Crystal, Space group, Case, Functional, Remark, Result
cubic ScAl, Pm-3m, "Mn diffusion via vacancies, occupying the Al lattice site, associated with a missing Al atom", PBEsol on r²SCAN geometries, "not checked against measurements; the whole cell distorts, so it may depend on the cell's size; an upper bound; activation energies built on it missed their lab check", "migration barrier in all three dimensions 2.74 eV; highest saddle-point energy for solute jumps, relative to the most stable solute–vacancy pair 1.86 eV"
cubic rhodium aluminide, Pm-3m, "Ca diffusion via vacancies, occupying the Al lattice site, associated with a missing Al atom", PBEsol on r²SCAN geometries, not checked against measurements; an upper bound; activation energies built on it missed their lab check, "migration barrier in all three dimensions 1.99 eV; highest saddle-point energy for solute jumps, relative to the most stable solute–vacancy pair 1.39 eV"
cubic calcium fluoride, -, "migration of the Ti interstitial, path: the lowest for long-range travel, charge +2", r²SCAN, not checked against measurements, "migration energy 3.44 eV; pressure derivative of the migration barrier, dE_m/dP 11.5 Å³"
hexagonal osmium, P63/mmc, "K diffusion via vacancies, occupying the Os lattice site, associated with a missing Os atom", PBEsol on r²SCAN geometries, not checked against measurements, "migration energy in the (001) plane 3.46 eV; upper limit on the migration energy for diffusion in all three dimensions 3.61 eV; highest saddle-point energy for solute jumps, relative to the most stable solute–vacancy pair 3.46 eV; solute–vacancy binding energy (positive = attractive) 1.72 eV"
diffusion of the interstitial H along the Σ3 (112)[1-10] symmetric tilt grain boundary in fluorite CoSi2, -, -, r²SCAN, not checked against measurements, "migration energy barrier in the [1-10] direction 0.34 eV; migration energy barrier in the [11-1] direction 0.75 eV; lowest activation energy for migration along the boundary minus that in the bulk 0.13 eV; migration barrier in the easiest direction minus the bulk's, plus the segregation energy -0.33 eV"
diffusion of the interstitial B along the coincidence interface of Al3Sc(111) with O-terminated α-quartz SiO2(0001), -, "coincidence-site match of 3:4 surface cells, θ = 30°, SiO2 strain 1.7%, 1.7%", r²SCAN, "this method missed its lab check; an idealized interface; some host atoms leave their sites in the lowest form; may depend on the cell's width; depends on the coverage, as the displaced atoms near their own image; a lower structure may exist", "migration energy barrier in the [10-1] direction 1.67 eV; migration energy barrier in the [-12-1] direction 1.67 eV; lowest activation energy for migration along the boundary minus that in the bulk -0.06 eV; migration barrier in the easiest direction minus the bulk's, plus the segregation energy -2.05 eV"
NiSi2, Fm-3m, Cu migration by the interstitial mechanism, RPBE on r²SCAN geometries, not checked against measurements, "migration barrier in all three dimensions 1.20 eV; formation energy of the highest transition state for Cu migration, referenced to bulk Cu 3.22 eV"
diffusion of the interstitial N along the (114)[1-10] symmetric tilt grain boundary in C11b MoSi2, -, -, GGA-PBEsol, not checked against measurements, "migration energy barrier in the [1-10] direction 1.38 eV; migration energy barrier in the [22-1] direction 1.38 eV; lowest activation energy for migration along the boundary minus that in the bulk 0.44 eV; migration barrier in the easiest direction minus the bulk's, plus the segregation energy -1.80 eV"
NbSi2, P6222, "Al migration by the vacancy mechanism, on Si's site, paired with a vacancy of Si", optB86b-vdW on r²SCAN geometries, not checked against measurements; activation energies built on it missed their lab check, "diffusion barrier along [001] 0.74 eV; upper limit on the migration energy for diffusion in all three dimensions 0.87 eV; highest saddle-point energy for solute jumps, relative to the most stable solute–vacancy pair 0.72 eV"
trigonal tantalum hemicarbide, P-3m1, migration of the Sb interstitial, PBEsol on r²SCAN geometries, not checked against measurements, "migration energy in the (001) plane 3.28 eV; upper limit on the migration energy for diffusion in all three dimensions 4.18 eV; formation energy of the highest transition state for Sb migration, referenced to bulk Sb 11.28 eV; relative energy of the true interstitial configuration, referenced to the most stable configuration with the atom on a host site 1.10 eV; activation energy for migration as a true interstitial, with no stop on a host atom's site 2.18 eV"
"Σ3 (111)[1-10] symmetric tilt grain-boundary diffusion of the substitutional Zn–vacancy pair, vacancy on Al sites, in CsCl-type IrAl", -, -, RPBE, not checked against measurements, "migration energy barrier in the [1-10] direction 1.11 eV; migration energy barrier in the [11-2] direction 1.11 eV; lowest activation energy for migration along the boundary minus that in the bulk -1.16 eV; migration barrier in the easiest direction minus the bulk's, plus the segregation energy 0.55 eV"
hexagonal molybdenum monocarbide, P-6m2, "migration of the Mo vacancy, diffusion of a constituent element", HSE06 on r²SCAN geometries, not checked against measurements; a hybrid on so coarse a k-mesh is unreliable in a metal; activation energies built on it missed their lab check, migration barrier in all three dimensions 3.12 eV